First-principles data

Formula  Symmetry  Case  Functional  Result
In3GaO6  R3  -1.2% biaxial strain in the (0001) plane  r2SCAN+D3(BJ)  strain energy Es 3.940 meV per atom; mean in-plane normal stress in the tension-positive convention -4.546 GPa
RuCo5Cu intermetallic  P-6m2  +2.4% shear, axes [0001] and [1-100]  SevenNet-l3i5 (machine-learned potential)  strain energy Es 1.406 meV per atom; tangential stress 1.599 GPa